First-principles data

KZnP [P6₃/mmc] | r²SCAN | Zn–P nearest-neighbor distance: 2.34 angstrom | K–Zn nearest-neighbor distance: 3.45 angstrom
Ba₃YMnS₆ [R-3c] | r2SCAN+rVV10 | Mn–S nearest-neighbor distance: 2.51 angstrom | Y–S nearest-neighbor distance: 2.73 angstrom | Ba–S nearest-neighbor distance: 3.18 angstrom
Ca₆Se₅ [C2/m] | r2SCAN+rVV10 | Ca–Se nearest-neighbor distance: 2.93 angstrom
Pt₂AuGa [P4/mmm] | r²SCAN | Pt–Au nearest-neighbor distance: 2.78 angstrom | Pt–Ga nearest-neighbor distance: 2.78 angstrom
MnInCr₄S₈ [F-43m] | r²SCAN | Mn–S nearest-neighbor distance: 2.40 angstrom | Cr–S nearest-neighbor distance: 2.41 angstrom | In–S nearest-neighbor distance: 2.47 angstrom
Tm(OH)2Cl [P21/m] | r2SCAN+rVV10 | O–H nearest-neighbor distance: 0.97 angstrom | Tm–O nearest-neighbor distance: 2.27 angstrom | H–Cl nearest-neighbor distance: 2.46 angstrom
SrMo₂O₂(P₂O₇)₂ [P2₁/c] | r2SCAN+U | P–O nearest-neighbor distance: 1.48 angstrom | Mo–O nearest-neighbor distance: 1.68 angstrom | Sr–O nearest-neighbor distance: 2.51 angstrom
α-KLuW₂O₈ | r²SCAN | W–O nearest-neighbor distance: 1.79 angstrom | Lu–O nearest-neighbor distance: 2.22 angstrom | K–O nearest-neighbor distance: 2.76 angstrom
Sm₂Ti₂O₅S₂ [I4/mmm] | r²SCAN | Ti–O nearest-neighbor distance: 1.80 angstrom | Sm–O nearest-neighbor distance: 2.48 angstrom | Sm–S nearest-neighbor distance: 2.84 angstrom
Mn₃GaVSe₈ [R3m] | r²SCAN | Ga–Se nearest-neighbor distance: 2.43 angstrom | V–Se nearest-neighbor distance: 2.48 angstrom | Mn–Se nearest-neighbor distance: 2.49 angstrom
YbOBr [P4/nmm] | r2SCAN+rVV10 | Yb–O nearest-neighbor distance: 2.19 angstrom | Yb–Br nearest-neighbor distance: 3.11 angstrom
Ba₂Cu₂HfSe₅ [C2/m] | r2SCAN+rVV10 | Cu–Se nearest-neighbor distance: 2.41 angstrom | Hf–Se nearest-neighbor distance: 2.69 angstrom | Ba–Se nearest-neighbor distance: 3.14 angstrom